Computed values

According to PBEsol, a neutral Si vacancy defect (Vac_Si) (site 5 of 6) in CSi3 (space group P3m1, no. 156) (-0.5% biaxial strain in the (0001) plane, 32-atom supercell) (remark: doubtful) has a density of states within about 0.4 eV of the Fermi level of 0.201 states/eV per atom.
At the r2SCAN level, C replacing N (C_N) (site 1 of 2) in beta-silicon nitride (space group P63/m, no. 176) (3.12% C substitution) shows a net spin moment of the cell of 1 μB and a largest spin moment on one atom of 0.388 μB.
At the PBE level, the (110) surface of CsTlClI (space group P4mm) (10.6 Å film) shows an ionization energy of 5.03 eV.
At the PET-OMat-S (machine-learned potential) level, the (10-10) facet of Ag-Cu compound AgCu2 (space group P-3m1, no. 164) (11.7 Å thick layer) shows a surface energy of 1.00 J/m².